Crystal & Space group & Theory & Result \\
\hline
Ti4PN3 & P63/mmc & DFT (r2SCAN) & R(450 nm) 51 %; R(550 nm) 64 %; R(633 nm) 73 %; R(650 nm) 74 % \\
Tl$_3$MnCr$_2$S$_6$ & C2/m & DFT (r2SCAN) & 6s-projected local density of states at the Fermi level per eV per thallium atom 0.055; 6p-projected local density of states at the Fermi level per eV per thallium atom 0.13; 3d-projected local density of states at the Fermi level per eV per manganese atom 0.60; 3d-projected local density of states at the Fermi level per eV per chromium atom 0.14; 3p-projected local density of states at the Fermi level per eV per sulfur atom 0.25 \\